DFT results

According to DFT-LDA, the (110) surface of NbNi2Sn [Fm-3m] (8.7 Å film) has a work function of 4.7 eV.
According to HSE06 hybrid DFT, the (101) surface of Mg2Pt4Pd2B [I4/mmm] (13.9 Å film) has a work function of 4.9 eV.
At the PBEsol+SOC level, the (001) facet of VSnS4 [P21/c] (slab thickness = 9.3 Å) shows a work function of 4.8 eV.
According to r2SCAN+rVV10, the (100) facet of LaRhNiGa2 [P4/nmm] (slab thickness = 8.5 Å) has a work function of 3.9 eV.
According to BLYP, the (10-11) facet of Mg2Sc2Ag3 [R-3m] (slab thickness = 8.1 Å) has a work function of 2.6 eV.
According to vdW-DF2, the (001) facet of ZrMoGe [Pnma] (slab thickness = 12.4 Å) has a work function of 3.9 eV.
According to DFT (PBEsol), the (100) surface of RaMnSbF [P4/nmm] (4.5 Å film) (remark: not the ground state) has a work function of 3.4 eV.
According to DFT (PBEsol), the (100) facet of IrF4 [Fdd2] (slab thickness = 11.7 Å) has a work function of 7.3 eV.